Simulation summary

## TaVNbTe6 (Cm, monoclinic)
r2SCAN+rVV10 results
remark: doubtful: it includes the strain energy of another functional's geometry
alloy formation enthalpy from the C2/m parent compounds Ta2NbTe6 and V2NbTe6: 2.031 meV per atom